{"formula": "Tl2PbS2", "sg": "R-3m", "xc": "the study of doping limits (r2SCAN+rVV10, against HSE06's band edges)", "p-type dopability limit above the valence band edge [eV]": -0.90, "n-type dopability limit below the conduction-band minimum (CBM) [eV]": 0.119}
{"formula": "AgCu2SbTe4", "sg": "I-42m", "case": "interstitial H", "xc": "r2SCAN+rVV10", "binding energy (BE) of one additional H atom [eV]": -0.74, "relaxation volume Ω_rel of an interstitial hydrogen atom [Å^3]": 4.2, "net cell magnetic moment change ΔM for one added H atom [Bohr magnetons]": 0.00}
{"formula": "Rh3TlPbS2", "sg": "R-3m", "case": "(0001) surface plane", "xc": "r2SCAN+rVV10", "electron work function [eV]": 4.77}
{"formula": "Pr2CuAg", "sg": "P4/mmm", "xc": "DFT (r2SCAN)", "modulus of elasticity in shear [GPa]": 22, "Young modulus [GPa]": 58}
{"formula": "Ag2CdSnTe4", "sg": "I-42m", "case": "interstitial Zn", "xc": "the study of a defect (r2SCAN, against HSE06's band edges)", "defect formation energy at mid-gap under the most favorable growth conditions [eV]": 1.42, "interstitial formation energy at mid-gap (elemental reference) [eV]": 0.42}
{"formula": "BaZnGa3", "sg": "I4mm", "xc": "DFT (r2SCAN)", "heat of formation [eV per atom]": -0.45}
{"formula": "CaIrSi2", "sg": "Cmcm", "xc": "DFT (r2SCAN)", "mass per unit volume [g/cm^3]": 6.55, "energy relative to competing phases [meV/atom]": 19, "cohesive energy per atom [eV per atom]": 5.44, "density of states at the Fermi level [per eV per atom]": 0.39}
{"formula": "RhAsTe", "sg": "P213", "xc": "DFT (r2SCAN)", "ion-clamped dielectric constant (r²SCAN)": 21.64}
{"formula": "rock-salt TiC", "sg": "Fm-3m", "case": "(100) surface", "xc": "BEEF-vdW, on RPBE's structures", "BEEF-vdW hydrogen adsorption energy E_ads [eV]": -0.39}
{"formula": "CaNiSi2O6", "sg": "C2/c", "case": "neutral O vacancy", "xc": "r2SCAN+U", "change in net magnetic moment per vacancy [Bohr magnetons]": 0.00}
{"formula": "Pd3Ga", "sg": "I4/mmm", "xc": "DFT (r2SCAN)", "modulus of elasticity in shear [GPa]": 29, "Young modulus [GPa]": 84}
{"formula": "Ag2Ti6O13", "sg": "C2/m", "case": "spin-restricted", "xc": "DFT (r2SCAN)", "calculated band-gap energy [eV]": 2.30}
{"formula": "barium calcium tungstate", "sg": "I4/m", "case": "(001) surface plane", "xc": "DFT (r2SCAN)", "γ_surf [J/m^2]": 1.08}
{"formula": "Ta2Fe3Ge", "sg": "P63/mmc", "xc": "DFT (r2SCAN)", "cell volume per atom [Å³ per atom]": 13.6}
{"formula": "La3AlO6", "sg": "Cmc21", "xc": "r2SCAN+rVV10", "B0 [GPa]": 130}
{"formula": "Zr7O11N2", "sg": "P1", "case": "Sb on Zr's site", "xc": "the study of a defect in HSE06 (with r2SCAN's lattice and size correction)", "HSE06 donor ionization energy [eV]": 1.50, "EA − E_VBM of the defect (HSE06) [eV]": 3.08, "min(ET − EV, EC − ET) for the deepest defect level in HSE06 [eV]": 1.50}
{"formula": "SrReN3", "sg": "C2/c", "xc": "DFT (r2SCAN)", "B0 [GPa]": 62}
{"formula": "Ba2Pb(AsO4)2", "sg": "R-3m", "xc": "DFT (PBEsol)", "mass per unit volume [g/cm^3]": 6.42, "energy relative to competing phases [meV/atom]": 9}
{"formula": "KLiZnS2", "sg": "I-4m2", "xc": "DFT (r2SCAN)", "cell volume per atom [Å³ per atom]": 20.5}
{"formula": "zinc-blende BeSe", "sg": "F-43m", "xc": "r2SCAN+rVV10", "mass per unit volume [g/cm^3]": 4.26, "energy relative to competing phases [meV/atom]": -943, "cohesive energy per atom [eV per atom]": 4.23, "observed": "density 4.315 g/cm³ (sphalerite), cohesive energy 725 kJ/mol (heats of formation)"}
{"formula": "Cr11Si24Te", "sg": "F222", "xc": "r2SCANh", "calculated band-gap energy [eV]": 0.53}
{"formula": "Mn3Pt7", "sg": "Cmmm", "xc": "DFT (r2SCAN)", "total magnetic moment per atom [Bohr magnetons per atom]": 0.00}
{"formula": "As2TeSe2", "sg": "P21/c", "xc": "hybrid DFT (HSE06)", "calculated Eg (direct) [eV]": 1.85, "calculated band gap including spin-orbit coupling [eV]": 1.62, "observed": "As2TeSe2 (amorphous): optical gap 1.01 eV (optical absorption edge)"}
{"formula": "Sr5Ga6O14", "sg": "Cmc21", "xc": "hybrid DFT (HSE06)", "calculated band-gap energy [eV]": 4.72}